Computed values

Q: What does r²SCAN+U give for CrNiSiO5 in C2/c?
A: The magnetization M is 0.0 Bohr magnetons per atom.

Q: What does DFT (r2SCAN) give for PtRh2Mg5 in P4/mmm?
A: The magnetization M is 0.0 Bohr magnetons per atom.

Task: estimate the r²SCAN+U result for MnAsO4 in C2/c.
Answer: magnetization M 0.0 Bohr magnetons per atom

Task: estimate the r²SCAN+rVV10 result for GaZnSbTe in P3m1.
Answer: magnetization M 0.0 Bohr magnetons per atom

Task: estimate the r²SCAN+rVV10 result for Cr2CdTe4 in R-3m (remark: the magnetic order is undecided).
Answer: magnetization M 0.0 Bohr magnetons per atom

Q: What does DFT (r2SCAN) give for AuRb2F4 in I4/mmm?
A: The magnetization M is 0.1 Bohr magnetons per atom.

Task: estimate the r²SCAN+rVV10 result for Mn2WCs2As4 in P42/nnm.
Answer: magnetization M 0.0 Bohr magnetons per atom

Task: estimate the DFT (r2SCAN) result for MgNbRh2 in Fm-3m.
Answer: magnetization M 0.0 Bohr magnetons per atom

Q: What does DFT (r2SCAN) give for ZnNb3 in Pm-3n?
A: The magnetization M is 0.0 Bohr magnetons per atom.

Task: estimate the DFT (r2SCAN) result for FePO4 in C2.
Answer: magnetization M 0.0 Bohr magnetons per atom

Task: estimate the DFT (r2SCAN) result for Ba3Rh5In in R-3m.
Answer: magnetization M 0.0 Bohr magnetons per atom

Q: What does DFT (PBE) give for Zr5Zn3 in P63/mcm?
A: The magnetization M is 0.0 Bohr magnetons per atom.

Q: What does r²SCAN+U give for FeCsF4 in P4/mbm?
A: The magnetization M is 0.0 Bohr magnetons per atom.

Q: What does r²SCAN+rVV10 give for MnLi2Te2 in P-3m1?
A: The magnetization M is 0.0 Bohr magnetons per atom.

Task: estimate the DFT (r2SCAN) result for NiFeSb4 in P2/m.
Answer: magnetization M 0.0 Bohr magnetons per atom

Task: estimate the HSE06+D3 result for Hg3S2F2 in I213.
Answer: magnetization M 0.0 Bohr magnetons per atom